Simulation summary

Calculations on a C atom (bonded to 2 H, N and C; one of 2 alike) of intact adsorbed HNEt2 on Ru(0001), with a quarter layer of O in hcp hollows (2×2) (coverage 0.99 per nm²) with PBEsol ΔSCF on r2SCAN+rVV10 geometries (remark: not checked against measurements) yield a core-level C 1s binding-energy shift (relative to C bonded to 2 H, N and C in gaseous HNEt2, after adding the adsorbate-free surface's work function) of -0.60 eV.

Calculations on a C atom (bonded to 3 H and Pt; one of 3 alike) of intact adsorbed Pt(MeCp)Me3 on hydroxyl-covered monoclinic ZrO2(-111) with a bridging OH density of 4.5 × 10¹⁴ cm⁻² (coverage 0.75 × 10¹⁴ cm⁻²) with PBEsol ΔSCF on r2SCAN+rVV10 geometries (remark: not checked against measurements) yield a core-level C 1s binding-energy shift (relative to C bonded to 3 H and Pt in gaseous Pt(MeCp)Me3) of -0.63 eV.

With HSE06 ΔSCF on r2SCAN+rVV10 geometries, we obtain for a C atom (in C10H10O3Sc; bonded to H, 2 C and Sc; C-C 1.47 to 1.52 Å, C-Sc 2.31 Å) of the adsorbed product of the step O-Sc(C5H5)2* + O3 → O-Sc(C5H5)(C5H5O3)* (earlier: ScCp3 binds at O-H and loses Cp as CpH) on silanol-terminated SiO2 (α-cristobalite, (101) face) with 4.9 single ≡Si–OH sites per nm² (coverage 0.61 × 10¹⁴ cm⁻²) (remark: not checked against measurements; the product may have lower forms) a core-level C 1s binding-energy shift (relative to C bonded to H, 2 C and Sc in gaseous ScCp3) of -0.68 eV.

With r2SCAN ΔSCF on r2SCAN+rVV10 geometries, we obtain for a C atom (in C4H9Si; bonded to 2 H and Si, and to Si of the surface; one of 3 alike) of reacted SiMe4 (split into C4H9Si (on Si) and 3 × H (on N)) on bare (0001)-oriented β-Si3N4 surface (coverage 0.67 × 10¹⁴ cm⁻²) (remark: not checked against measurements; the surface is metastable, as it has a lower form; other products may be lower) a core-level C 1s binding-energy shift (relative to C bonded to 3 H and Si in gaseous SiMe4) of -0.32 eV, an initial-state part of the C 1s shift (relative to C bonded to 3 H and Si in gaseous SiMe4) of 1.39 eV and a final-state (screening) part of the C 1s shift (relative to C bonded to 3 H and Si in gaseous SiMe4) of -1.71 eV.

Calculations on a C atom (in C16H40N4Ta; bonded to 2 H, N and C; one of 6 alike) of reacted Ta(NtBu)(NEt2)3 (turned into C16H40N4Ta (with H from the slab, on O)) on hydroxylated monoclinic HfO2 (-111) facet with 2.3 terminal OH and 2.3 μ-OH groups per nm² (coverage 0.57 × 10¹⁴ cm⁻²) with HSE06 ΔSCF on r2SCAN+rVV10 geometries (remark: not checked against measurements; other products may be lower) yield a core-level C 1s binding-energy shift (relative to C bonded to 2 H, N and C in gaseous Ta(NtBu)(NEt2)3, a mean over 6 such atoms) of -0.49 eV.

With PBEsol ΔSCF on r2SCAN+rVV10 geometries, we obtain for a C atom (bonded to 3 H and Al; one of 2 alike) of intact adsorbed AlMe2(OiPr) on silicon (100) surface (2×1) whose dimers each carry one hydrogen atom and one NH2 group, with all the groups on the same side of the row (coverage 0.85 × 10¹⁴ cm⁻²) (remark: not checked against measurements) a C 1s core-level shift with respect to C bound to 3 H and Al in gaseous dimethylaluminum isopropoxide of -2.25 eV.

With r2SCAN ΔSCF, we obtain for Si on C's site next to vanadium (V, which isn't a vacancy) on Si's site in 4H-SiC (P63mc) (4H polytype, charge +3, on the C site with 4 Si at 1.88 to 1.90 Å, atom: C with 4 Si at 1.92 to 1.99 Å and 1 V at 2.08 Å, 2.1 Å from the defect) (remark: such values missed their lab check) a C 1s binding energy shift with respect to the corresponding site in the pristine bulk of 1.87 eV, a C 1s core-level binding energy shift relative to the average over C sites in the perfect crystal of 1.84 eV, an initial-state term of ΔEB(C 1s) (defective minus perfect crystal, same site) of 2.21 eV and a final-state relaxation contribution to the C 1s BE shift from the perfect-lattice value at the same site of -0.34 eV.

With r2SCAN ΔSCF on HSE06 geometries, we obtain for a C atom (bonded to 3 Si at 1.83 to 1.85 Å and 1 Al at 1.91 Å; bonded to the added Al; 4.0 Å into the 4H-SiC from the interface at the Si face (0001) of 4H-SiC) at Al on Si's site with added H (charge 0; 1.5 Å into the 4H-SiC from the interface at the Si face (0001) of 4H-SiC) in a stack of 4H-SiC with a nitrided SiO2 dielectric on its polar faces (remark: atoms' shifts narrowly missed their lab check; one small model of the interface) a C 1s XPS peak shift toward higher binding energy relative to the mean line inside defect-free 4H-SiC of -0.72 eV.

Calculations on a C atom (in C2H5; bonded to 2 H and C, and to In of the surface) of the adsorbed product of the step ZnEt2 → ZnEt* + Et* on clean InP(110) surface (coverage 0.68 × 10¹⁴ cm⁻²) with r2SCAN ΔSCF on r2SCAN+rVV10 geometries (remark: not checked against measurements; the product may have lower forms) yield a C 1s XPS binding-energy shift relative to C bonded to 3 H and C in gaseous diethylzinc (DEZ) of -2.27 eV, an initial-state part of the C 1s shift (relative to C bonded to 3 H and C in gaseous ZnEt2) of 0.40 eV and a final-state effect on the C 1s BE shift relative to C bonded to 3 H and C in gaseous ZnEt2 of -2.67 eV.

Calculations on a C atom (bonded to 3 H and N; C-N 1.46 Å; one of 3 alike) of intact adsorbed Al(NMe2)3 on (2×2) phase of fcc-site O on Ir(111) at 1/4 ML coverage (coverage 0.98 × 10¹⁴ cm⁻²) with PBEsol ΔSCF on r2SCAN+rVV10 geometries (remark: not checked against measurements) yield a core-level C 1s binding-energy shift (relative to C bonded to 3 H and N in gaseous Al(NMe2)3, after adding the adsorbate-free surface's work function) of 0.05 eV.

Calculations on a C atom (bonded to 2 H and C, and to 3 Mo of the surface; one of 2 alike) of intact adsorbed (2,4-dimethylpentadienyl)(ethylcyclopentadienyl)ruthenium on bare Mo(110) slab (coverage 0.89 × 10¹⁴ cm⁻²) with r2SCAN ΔSCF on r2SCAN+rVV10 geometries (remark: not checked against measurements; partly dissociated, with a bond stretched by over 18%) yield a core-level C 1s binding-energy shift (relative to C bonded to 2 H, C and Ru in gaseous Ru(EtCp)(dmpd), after adding the adsorbate-free surface's work function) of -0.06 eV, an initial-state part of the C 1s shift (relative to C bonded to 2 H, C and Ru in gaseous Ru(EtCp)(dmpd), after adding the adsorbate-free surface's work function) of 2.29 eV and a final-state (screening) part of the C 1s shift (relative to C bonded to 2 H, C and Ru in gaseous Ru(EtCp)(dmpd), after adding the adsorbate-free surface's work function) of -2.35 eV.

With r2SCAN ΔSCF on r2SCAN+rVV10 geometries, we obtain for a C atom (in C9H21O3Ti; bonded to H, O and 2 C; one of 3 alike) of the adsorbed product of the step O-H* + Ti(OiPr)4 → O-Ti(OiPr)3* + iPrOH on hydroxylated wurtzite ZnO(10-10) bearing terminal OH, bridging OH and H2O at 3.0, 3.0 and 3.0 per nm² respectively (coverage 0.75 × 10¹⁴ cm⁻²) (remark: not checked against measurements; the product may have lower forms) a core-level C 1s binding-energy shift (relative to C bonded to H, O and 2 C in gaseous Ti(OiPr)4) of -0.59 eV, an initial-state part of the C 1s shift (relative to C bonded to H, O and 2 C in gaseous Ti(OiPr)4) of 0.17 eV and a final-state (screening) part of the C 1s shift (relative to C bonded to H, O and 2 C in gaseous Ti(OiPr)4) of -0.76 eV.

With r2SCAN ΔSCF on r2SCAN+rVV10 geometries, we obtain for a C atom (in C2H6AlO; bonded to 2 H, C and Al) of the adsorbed product of the step O-AlEt2* + H2O → O-AlEt(OH)* + C2H6 (earlier: AlEt3 monomer binds at O-H and loses Et as C2H6) on amorphous Ta2O5 with 4.7 OH per nm² (coverage 0.79 per nm²) (remark: not checked against measurements; one small patch, and a learned potential made the glass; the surface is metastable, as it has a lower form; the product may have lower forms) a C 1s BE shift from C bound to 2 H, C and Al in gas-phase TEAl of -1.73 eV, an initial-state C 1s binding-energy shift with respect to C bonded to 2 H, C and Al in the gas-phase AlEt3 molecule of -0.95 eV and a ΔEFS, final-state C 1s shift relative to C with 2 H, C and Al neighbours in free triethylaluminium of -0.78 eV.

With PBEsol ΔSCF on r2SCAN+rVV10 geometries, we obtain for a C atom (in C3H9Si; bonded to 3 H and Si; one of 3 alike) of reacted SiMe3Cl (split into C3H9Si (on O) and Cl (on Al)) on clean (1-102)-oriented α-Al2O3 surface (coverage 0.82 × 10¹⁴ cm⁻²) (remark: not checked against measurements; other products may be lower) a shift of the carbon 1s binding energy from that of carbon bonded to 3 H and one Si in trimethylsilyl chloride vapour of -0.62 eV.

Calculations on a C atom (bonded to 3 H and Si; one of 3 alike) of intact adsorbed SiMe3(OMe) on distorted cubic TaN(100) without adsorbates (coverage 0.65 × 10¹⁴ cm⁻²) with r2SCAN ΔSCF on r2SCAN+rVV10 geometries (remark: not checked against measurements; the thin slab distorts; the surface is metastable, as it has a lower form; the slab is probably too thin, so it may be 0.4 eV off; at best metastable, as a reacted form is lower; a charge-transfer final state, so the main line may lie higher) yield a core-level C 1s binding-energy shift (relative to C bonded to 3 H and Si in gaseous SiMe3(OMe), after adding the adsorbate-free surface's work function) of -0.36 eV and a final-state (screening) part of the C 1s shift (relative to C bonded to 3 H and Si in gaseous SiMe3(OMe), after adding the adsorbate-free surface's work function) of -1.55 eV.

Calculations on a substitutional cobalt atom (Co_C) in diamond (C) (charge +1, atom: C with 3 C at 1.51 Å and 1 Co at 1.74 Å, 1.7 Å from the defect) with HSE06 ΔSCF on r2SCAN geometries (remark: such values missed their lab check; one k-point can split like atoms by about 0.3 eV) yield a C 1s binding energy shift with respect to the pristine bulk of 0.18 eV.

With PBEsol ΔSCF on r2SCAN+rVV10 geometries, we obtain for a C atom (bonded to H, 2 C and Ru, and to Cu of the surface) of intact adsorbed Ru(EtCp)2 on bare Cu(100) slab (coverage 0.99 × 10¹⁴ cm⁻²) (remark: not checked against measurements; partly dissociated, with a bond stretched by over 18%) a C 1s core-level shift (CLS), vacuum-aligned by adding the adsorbate-free surface's work function, referenced to C bonded to H, 2 C and Ru in an isolated Ru(EtCp)2 molecule (heavy-neighbour distances 1.43, 1.43 and 2.18 Å) of -0.82 eV.

With HSE06 ΔSCF on r2SCAN+rVV10 geometries, we obtain for a C atom (bonded to H and 2 O) of intact adsorbed HCOOH on clean In0.5Ga0.5As(110) surface (coverage 0.69 × 10¹⁴ cm⁻²) (remark: not checked against measurements; the alloy is an ordered stand-in; less sure, as electrons probably drifted into a level that the hole pulls down) a shift in carbon 1s binding energy from that of carbon bonded to H and 2 O in HCOOH vapour of -2.20 eV.